compound & system & method & remark & result \\
\hline
the reaction Al(CH3CH(CH2)CH3)(acac)* → Al(CH3CH(CH2)CH3)* + acac* on Al/Sc-terminated Al3Sc(111) & acac: acetylacetonate & optB88-vdW//rev-vdW-DF2 & this method puts whole depositions too far uphill & reaction energy (each species adsorbed separately) 0.18 eV \\
atomic C adsorbed on Si/Ti-terminated C54-TiSi2(131) (axes a < b < c) & - & optB88-vdW//rev-vdW-DF2 & the same calculation in rev-vdW-DF2 missed its lab check; the surface itself rearranges & formation energy (against CH4(g) and H2(g)) 1.64 eV \\
diamond cubic silicon & lattice vacancy adjacent to Al at a substitutional site (VSi–AlSi), charge -2, spin 1/2, about C2h symmetry, nucleus: Si with 4 Si at 2.36 to 2.39 Å, 4.02 Å from the atom with the most spin, mean of 4 alike & HSE06 & - & net spin on the atom (in its Voronoi cell) 0.009 electrons; net s spin on the atom (in its PAW sphere) 0.001 electrons; net p spin on the atom (in its PAW sphere) 0.004 electrons \\
gas-phase dissociation MoPhF5 → MoPhF4 + F & - & B2GP-PLYP-D3(BJ)//ωB97X-D3(BJ) & not checked against measurements & bond dissociation energy at 0 K 3.03 eV \\